Task: estimate the PBE+D3(BJ) result for a nanosheet of TiSeTe (bilayer, parallel stacking, Se over Te) (remark: doubtful).
Answer: work function Φ 4.75 eV

Task: estimate the PBE+D3(BJ) result for a nanosheet of Pt2SeTe (double layer, interlayer rotation 180°, Se at the Pt top site).
Answer: DOS within ~0.2 eV of EF 0.526 states/eV per atom and interlayer binding energy of the bilayer 0.830 J/m²

Q: What does PBEsol give for PbFCl-type BaFBr?
A: The E_f is -3.23 eV atom⁻¹.

Q: What does PET-OMat-S+D3(BJ) (machine-learned potential) give for a sheet of SnSSe (two layers, parallel, Se over Sn)?
A: The interlayer binding energy of the bilayer is 0.325 J/m².

Task: estimate the PBE result for AlGaP2 (P-4m2) (2 + 2 superlattice).
Answer: harmonic average of the effective mass of holes over crystal directions 0.272 m_e

Q: What does PET-OMat-S (machine-learned potential) give for AgCo (P-6m2)?
A: The E_f is 0.44 eV atom⁻¹.

Q: What does revPBE give for TiGeSi (F222)?
A: The volume per atom is 15.5 A^3/atom.

Task: estimate the vdW-DF-cx result for a nanosheet of titanium disulfide (2L, θ = 0°, S aligned over a deeper S atom).
Answer: calculated band gap 0.00 eV

Task: estimate the r2SCAN result for Pt (Fm-3m).
Answer: direction-averaged ωp 8.813 eV and orientationally averaged ρλ figure of merit 3.609 10⁻¹⁶ Ω m²
Experimentally, it has a plasma energy of 6.6 eV (300 K, infrared Drude fit).

Task: estimate the PBE result for a nanosheet of hafnium diselenide (double layer, interlayer rotation 180°, Se at the Hf top site).
Answer: calculated minimum direct energy gap 1.391 eV

Task: estimate the PBEsol result for CdMgSe2 (I-42d).
Answer: volume per atom 27.1 A^3/atom

Task: estimate the SevenNet-l3i5 (machine-learned potential) result for Fe2SiP (Pmc21).
Answer: volume per atom 11.5 A^3/atom

Task: estimate the PBE+D3(BJ) result for Cd2SeTe (P3m1) (remark: doubtful: it includes the strain energy of another functional's geometry).
Answer: E_f -0.51 eV atom⁻¹

Q: What does PBE+D3(BJ) give for MoWSe4 (P-6m2)?
A: The lattice parameter along the a axis is 3.276 Å, the lattice parameter c is 12.74 Å, the density ρ is 8.351 g/cm3, the average nearest-neighbor distance is 2.530 Å and the Se–neighbour distance averaged over the 3 closest atoms is 2.530 Å.

Task: estimate the PBE result for La2Te2BrCl (Pmc2_1) (1/1 SL).
Answer: E_f -1.90 eV atom⁻¹

Q: What does PBE give for a sheet of PtSe2 (two layers, parallel, Se over Se)?
A: The calculated minimum direct energy gap is 1.042 eV.